First-principles data

optB88-vdW//rev-vdW-DF2 run on the reaction Ru(C6H6)(chd)* → Ru(chd)* + C6H6* on Ru(0001), chd: 1,3-cyclohexadiene (remark: the same calculation in rev-vdW-DF2 missed its lab check; the path may rise further; only an estimate, as no saddle converged) finished: reaction barrier measured from the adsorbed reactant = 1.06 eV, E_a,app (from the gas-phase reactant) = -0.59 eV